Computed values

r²SCAN predicts that AlOF [#14] has a field gradient Vzz (Al) of -2.21 ×10²¹ V/m², a field gradient's asymmetry (Al) of 0.29, a quadrupole coupling size (Al) of 7.84 MHz, a highest NQR line (Al) of 2.32 MHz, a field gradient Vzz (O) of -4.64 ×10²¹ V/m² and a field gradient's asymmetry (O) of 0.39.
r²SCAN gives Ca<sub>2</sub>Cu<sub>3</sub>Zn [#69] a width of hyperbolic range of 0.00 eV and a mean interband ε2 from 800 to 2500 nm of 15.
r²SCAN gives LiBrF<sub>4</sub> [#82] an electron mass (in the ab plane) of 2.2 m_e and an electron mass (along c) of 4.3 m_e.
r²SCAN gives GdRhPt [Imma] a states at Fermi level with spin-orbit coupling of 0.73 per eV per atom.
r²SCAN predicts that Mn<sub>2</sub>GaCr<sub>3</sub>Se<sub>8</sub> [#166] has an electrons per atom (filled shells, Mn 3d) of 5.3, a band centre from the valence band top (filled shells, Mn 3d) of -3.18 eV, an electrons per atom (filled shells, Ga 4s) of 1.1, a band centre from the valence band top (filled shells, Ga 4s) of -7.04 eV, an electrons per atom (filled shells, Ga 4p) of 1.7 and an electrons per atom (filled shells, Cr 3d) of 4.7.
r2SCAN+rVV10 gives Ba<sub>2</sub>Y<sub>2</sub>Bi<sub>2</sub>S [#139] a mean interband ε2 from 800 to 2500 nm of 11.
r²SCAN gives BaAgZrF<sub>7</sub> [#62] a field gradient Vzz (Zr) of 7.05 ×10²¹ V/m², a field gradient's asymmetry (Zr) of 0.64, a quadrupole coupling size (Zr) of 30.0 MHz and a highest NQR line (Zr) of 8.42 MHz.
r2SCAN+rVV10 gives Rb3Ce2ThSe6 [C2/m] a volume of 32.5 Å³/atom.
r²SCAN predicts that Sr<sub>2</sub>Rh<sub>4</sub>BiSb<sub>3</sub> [#115] has a volume of 22.6 Å³/atom.
r²SCAN gives La5IrSi2 [Pnma] a states at Fermi level with spin-orbit coupling of 0.64 per eV per atom and a cohesive energy with spin-orbit coupling of 5.11 eV/atom.
HSE06 gives Mg<sub>30</sub>CoMnO<sub>32</sub> [#123] a computed band gap of 3.83 eV.
r2SCAN+rVV10 gives C<sub>15</sub>H<sub>24</sub>N<sub>2</sub>O<sub>4</sub> [#1] an elastic constant (C24) of -0.2 GPa, an elastic constant (C25) of -2.1 GPa, an elastic constant (C26) of 4.9 GPa, an elastic constant (C34) of 0.8 GPa, an elastic constant (C35) of 0.2 GPa and an elastic constant (C36) of -0.1 GPa.
r2SCAN+rVV10 shifted to the HSE06 gap gives K<sub>3</sub>AuSe<sub>13</sub> [#13] a refractive index at long wavelengths of 2.83, an electronic permittivity of 8.00, a refractive index at 589 nm of 3.32, a birefringence at long wavelengths of 0.713, a birefringence at 589 nm of 0.845 and an onset of direct absorption at 1 per μm of 1.51 eV.
r²SCAN gives Hf<sub>4</sub>AuSb [#12] an electrons per atom (filled shells, Hf 5d) of 3.1, a band centre from the Fermi level (filled shells, Hf 5d) of -1.93 eV, an electrons per atom (filled shells, Au 5d) of 9.5, a band centre from the Fermi level (filled shells, Au 5d) of -5.20 eV, an electrons per atom (filled shells, Sb 5s) of 1.5 and a band centre from the Fermi level (filled shells, Sb 5s) of -10.48 eV.
r2SCAN+rVV10 gives Hg<sub>11</sub>Ga<sub>4</sub>P<sub>4</sub>Cl<sub>16</sub> [#12] a computed least direct gap with spin-orbit coupling of 2.64 eV.
r²SCAN gives Ni3Rh3Ir2 [C2/m] a states at Fermi level with spin-orbit coupling of 1.21 per eV per atom and a cohesive energy with spin-orbit coupling of 5.26 eV/atom.
r2SCAN+U gives Na<sub>3</sub>Ni<sub>2</sub>GaO<sub>6</sub> [#12] an electron density of states mass of 3.4 m_e, an effective density of conduction states at 300 K of 1.6e+20 per cm³, a distance to the next conduction band of its spin of 0.47 eV, a hole mass of 4.1 m_e, a hole density of states mass of 7.9 m_e and an effective density of valence states at 300 K of 5.6e+20 per cm³.
r²SCAN predicts that SrNiIrAs<sub>2</sub> [#119] has a reflectance (450 nm) of 35 %, a reflectance (550 nm) of 37 %, a reflectance (633 nm) of 48 % and a reflectance (650 nm) of 49 %.
r2SCAN+U shifted to the HSE06 gap gives VWO<sub>4</sub> [#109] a refractive index at 589 nm (across c) of 2.15 and a refractive index at 589 nm (along c) of 2.56.
r²SCAN gives Y<sub>2</sub>Rh<sub>2</sub>Al [#15] a quadrupole coupling size (Al) of 7.93 MHz and a highest NQR line (Al) of 2.33 MHz.
r2SCAN shifted to the HSE06 gap gives Na3LiNp2O6 [P-1] an onset of direct absorption at 1 per μm of 3.32 eV, a computed onset above band gap of 0.03 eV, an onset of direct absorption at 10 per μm of 3.39 eV, a direct absorption at 589 nm of 0.00 per μm and an efficiency of an ideal solar cell 0.5 μm thick by direct absorption of 2.2 %.
r²SCAN predicts that ordered Mg<sub>0.25</sub>Zn<sub>0.75</sub>Pt [#139] has a nearest neighbours (Pt–Zn) of 2.65 Å and a nearest neighbours (Mg–Pt) of 2.71 Å.
r2SCAN+rVV10 predicts that CH<sub>7</sub>N<sub>7</sub>O<sub>4</sub> [#7] has a distance to the next valence band of 0.00 eV.
r²SCAN predicts that ordered LaIr<sub>2</sub>As<sub>1.5</sub>P<sub>0.5</sub> [#115] has a states at the Fermi level of 0.40 per eV per atom.
r²SCAN gives HfRuGe [#189] a mean Bader charge (Hf) of 1.69 e, a mean Bader charge (Ru) of -0.84 e and a mean Bader charge (Ge) of -0.85 e.
r²SCAN predicts that Pd<sub>5</sub>Pt<sub>6</sub>In [#71] has a states at the Fermi level per eV per atom of its element (Pd 4d) of 1.27, a states at the Fermi level per eV per atom of its element (Pt 5d) of 1.46, a states at the Fermi level per eV per atom of its element (In 5s) of 0.052 and a states at the Fermi level per eV per atom of its element (In 5p) of 0.15.
r2SCAN+rVV10 gives Fr<sub>2</sub>ThPo<sub>3</sub> [#12] an electrons per atom (filled shells, Th 6d) of 2.3, a band centre from the valence band top (filled shells, Th 6d) of -1.79 eV, an electrons per atom (filled shells, Th 5f) of 0.6, a band centre from the valence band top (filled shells, Th 5f) of -0.52 eV, an electrons per atom (filled shells, Po 6p) of 4.7 and a band centre from the valence band top (filled shells, Po 6p) of -1.06 eV.
r²SCAN gives Ta5Nb4Pd [P4/mmm] (remark: metallic, and in good metals electrons carry most of the heat) a bulk over shear modulus of 3.70, a longitudinal sound speed of 4.51 km/s, a transverse sound speed of 2.01 km/s, a mean sound speed of 2.27 km/s, a Debye temperature of 259 K and a minimum lattice thermal conductivity of 0.70 W/(m K).
r²SCAN predicts that Ta2Nb2Mn [I4/mmm] (remark: metallic, and in good metals electrons carry most of the heat) has a bulk over shear modulus of 2.88, a longitudinal sound speed of 4.94 km/s, a transverse sound speed of 2.41 km/s, a mean sound speed of 2.71 km/s, a Debye temperature of 317 K and a minimum lattice thermal conductivity of 0.84 W/(m K).
r²SCAN predicts that YPd<sub>7</sub>Si<sub>2</sub> [#139] has a plasma frequency of 4.17 eV, a rms Fermi velocity of 6.45 ×10⁵ m/s, a resistivity times mean free path of 19.3 ×10⁻¹⁶ Ω m², a lowest plasma frequency of 3.91 eV, a highest plasma frequency of 4.30 eV and a resistivity times mean free path along best axis of 18.4 ×10⁻¹⁶ Ω m².
r²SCAN gives ZrGa<sub>2</sub>Al [#119] a resistivity times mean free path along worst axis of 16.9 ×10⁻¹⁶ Ω m².
r2SCAN+rVV10 gives SrLa<sub>2</sub>Bi<sub>9</sub> [#123] a field gradient Vzz (Sr) of 0.96 ×10²¹ V/m², a field gradient's asymmetry (Sr) of 0.00, a quadrupole coupling size (Sr) of 7.11 MHz and a highest NQR line (Sr) of 1.19 MHz.